{"compound": "a single Zn adatom at a B step (with a triangular microfacet) of Rh(111)", "method": "transition-state theory on r2SCAN+rVV10 with PBEsol's prefactor", "remark": "this method missed its lab check on barriers; the slab's magnetism may be an artefact", "terrace hopping rate per path at 25 °C [s⁻¹]": 1.8e+10, "terrace hopping rate per path at 100 °C [s⁻¹]": 4.7e+10}
{"compound": "single Bi adatom at a square-microfacet (A-type) step on the Al(111) surface", "method": "transition-state theory on r2SCAN+rVV10", "remark": "this method missed its lab check on barriers", "terrace hopping rate per path at 25 °C [s⁻¹]": 1.5e+09, "terrace hopping rate per path at 100 °C [s⁻¹]": 5.9e+09, "terrace hopping rate per path at 250 °C [s⁻¹]": 2.8e+10, "terrace hopping rate per path at 400 °C [s⁻¹]": 6.8e+10}